| Crystal | Space group | Case | measured | Theory | Remark | Theoretical largest gap near E_F [eV] | Theoretical energy gap between occupied and unoccupied states [eV] |
|---|---|---|---|---|---|---|---|
| Sr3GeSe4 | Pmn21 | neutral Ge vacancy, 32-atom cell | - | HISS | doubtful: the cell, or its vacuum, may be too small for this result | 1.337 | 1.337 |
| BeZn3S2Se2 | Cmm2 | neutral S vacancy (V_S), cell size N_atoms = 32 | - | hybrid DFT (HSE06) | - | 3.132 | 3.132 |
| Ra2ZrO4 | I4/mmm | - | - | hybrid DFT (HSE06) | - | 4.538 | 4.538 |
| Zr2Pt2GaBi | I-42d | Tl-for-Ga substitution (Tl_Ga), on 1 of 4 sublattice sites | - | DFT (PBEsol) | - | 0.910 | 0.910 |
| GaSe | - | ultrathin sheet | - | hybrid DFT (HSE06) | - | 2.747 | 2.747 |
| Ga3Al2N2P3 | I-4m2 | neutral antisite N on the P sublattice (N_P) (next to 4 Al), cell size N_atoms = 50 | - | hybrid DFT (HSE06) | - | 0.790 | 0.790 |
| La3ScO6 | R-3 | neutral Sc vacancy (V_Sc) (site 2 of 2), cell size N_atoms = 40 | - | r²SCAN+D3(BJ)-ATM | - | 4.483 | 0.000 |
| sapphire (Al2O3) | - | - | band gap = 8.7 eV (α, single crystal) | M05-2X | - | 11.99 | 11.99 |